DFT results

HSE06 predicts that SnGa16Cd15O16N16 (P1, no. 1) has an energy of formation of -0.78 eV per atom.
PBEsol gives the zinc indium gallium oxide Zn14InGa3O20 (P2/m, no. 10) a bulk modulus of 154 GPa.
r2SCAN predicts that the (001) surface plane of VCu3Se2S2 (Cmm2, no. 35) has a surface energy of 0.53 J/m².
HSE06 gives GdOHSe (P2_1/m, no. 11) a computed band gap of 3.12 eV.
r2SCAN+rVV10 gives CsGe2Nb8Te8 (P4/m, no. 83) (nonmagnetic calculation) a density of 6.50 g/cm³, a cohesive energy of 5.06 eV/atom and a states at Fermi level of 0.124 per eV per atom.
r2SCANh predicts that the zinc titanium oxide Zn6Ti13O32 (R3, no. 146) has a computed least direct gap of 4.52 eV, a density of 4.34 g/cm³ and an energy above competing phases of 32 meV/atom.
r2SCAN predicts that the mercury germanide Hg4Ge23 (Pm-3n, no. 223) has a density of 6.76 g/cm³, an energy above competing phases of 43 meV/atom and a cohesive energy of 3.33 eV/atom.
r2SCAN predicts that the scandium zirconium nitride ScZr5N6 (C2/m, no. 12) has a net moment of 0.00 μB per atom.
r2SCAN predicts that Na4Li2O10S2 (I4/mmm, no. 139) has a hole self-trapping energy of 1.62 eV and a depth of the self-trapped hole's level of 3.35 eV.
r2SCAN+U predicts that CoSi2O6 (C2, no. 5) has a volume of 13.6 Å³ per atom.
HSE06 gives Ac2Si2S7 (P2_1/c, no. 14) a computed least direct gap of 3.52 eV and a computed band gap with spin-orbit coupling of 3.50 eV.
r2SCAN gives Hf2GeSeS4 (R3m, no. 160) an energy of formation of -1.40 eV per atom.